DFT results

cubic PbK2IF6 (Fm-3m, #225) / PET-MAD-S 1.6 (machine-learned potential) / formation energy from the elements -2.08 eV per atom
Re3P (I-42m) / PBE (remark: doubtful: it includes the strain energy of another functional's geometry) / formation energy from the elements -0.05 eV per atom